First-principles data

- AlN, Co_Al center, charge +1, spin 5/2, about C3v symmetry, nucleus: Al with 4 N at 1.88 to 1.92 Å, 3.13 Å from the atom with the most spin, mean of 6 alike: DD-PBE0 on HSE06 geometries ²⁷Al nuclear quadrupole coupling constant (NQCC) 3.89 MHz, integrated spin magnetization in the atom's Voronoi volume 0.012 electrons
- alpha-Al₂O₃, Agᵢ center, charge 0, spin 1/2, about C3 symmetry, nucleus: Al with 3 O at 1.78 Å and 1 Ag at 2.17 Å, with the most spin: r²SCAN on HSE06 geometries (remark: this charge is never the stable one) ²⁷Al nuclear quadrupole coupling constant (NQCC) -18.1 MHz, integrated spin magnetization in the atom's Voronoi volume 0.308 electrons